DFT results

r2SCAN shifted to the HSE06 gap run on RbPbClF2 in Cmcm finished: long-wavelength refractive index = 1.73, high-frequency dielectric constant = 2.98, 589 nm refractive index = 1.76, long-wavelength Δn = 0.025, refractive-index anisotropy at 589 nm = 0.026, Abbe's number = 34
r2SCAN+U shifted to the HSE06 gap run on Zn2Ta2VO8 in C2/c finished: long-wavelength refractive index = 2.16, high-frequency dielectric constant = 4.68, 589 nm refractive index = 2.31, long-wavelength Δn = 0.009, refractive-index anisotropy at 589 nm = 0.046, direct-transition absorption onset at α = 1 × 10⁴ cm⁻¹ = 2.38 eV